DFT results

compound  space group  case  method  formation energy [eV]
BiInSb2Te6  Imm2, no. 44  neutral V_Te (site 5 of 6), 30-atom cell, from the pure elements  DFT-PBE  1.2
Mo2SSe3  P3m1, no. 156  neutral Se_S, 24-atom cell, from the pure elements  SevenNet-l3i5+D3(BJ) (machine-learned potential)  0.4
HfReSi  P31m  neutral Hf-on-Re antisite, 27-atom cell, from the pure elements  DFT-PBEsol  1.4
rutile-type ZnF2  -  neutral V_F, 24-atom cell, F-rich  SevenNet-l3i5 (machine-learned potential)  4.6